Compound; Symmetry; Functional; Remark; Relative total energy (P21/m phase taken as zero) [meV per atom]
orthorhombic MgSb2; Amm2; LAK; doubtful: it includes the strain energy of another functional's geometry; 61.54
alpha-MoO3; Pnma; rev-vdW-DF2; -; -0.07
BaSb2; Pa-3; DFT (LDA); doubtful: it includes the strain energy of another functional's geometry; 573.6